DFT-r2SCAN run on substitutional zinc (Zn_Si) near the interface in an amorphous SiO2-on-InGaZnO4 stack, both layers amorphous, 0.5 Å into the amorphous SiO2 from interface 2, at a site bonded to 4 O (remark: one site in one model; includes a wider rearrangement of the stack; not converged with the cell's size; the same calculation in HSE06 missed its lab check) finished: ε(-1/-2) − E_VBM, a-InGaZnO4 = 0.60 eV